First-principles data

Task: estimate the r2SCAN meta-GGA result for ScTaO4 (P21/c).
Answer: phonon free energy at 50 K 69 meV atom⁻¹, phonon free energy at 100 K 68 meV atom⁻¹, phonon free energy at 200 K 59 meV atom⁻¹, phonon free energy at 298 K 44 meV atom⁻¹, phonon free energy at 600 K -38 meV atom⁻¹ and phonon free energy at 1000 K -203 meV atom⁻¹

Q: What does r2SCAN meta-GGA give for spinel AgCr4InS8?
A: The upper limit of the phonon spectrum is 387 cm^-1, the arithmetic mean of the phonon frequencies is 238 cm^-1, the equivalent Debye temperature for the first phonon frequency moment is 456 K, the largest frequency gap in the phonon band structure is 8 cm^-1, the ZPVE is 44.2 meV atom⁻¹ and the constant-volume specific heat (Cv, 298 K) is 0.450 kJ/(kg K).